When RbNa₂As in Fm-3m is calculated with AM05, the theoretical band gap is 0.4 eV.